{"formula": "α-cristobalite SiO2(101) surface with 4.9 single silanol groups per nm²", "case": "band of the O-H stretch of OH bonded to Zr (one mode per cell) at the reacting site after the step Zr-O-H* + HfCl4 → Zr-O-HfCl3* + HCl (earlier: ZrCl4 binds at O-H and loses Cl as HCl, then H2O replaces the grafted group's Cl with OH, releasing HCl (three times)), lateral cell size 1.6 nm²", "xc": "r2SCAN+rVV10", "remark": "not checked against measurements; the product may have lower forms", "infrared intensity per cell for polarization perpendicular to the surface [km/mol]": 33}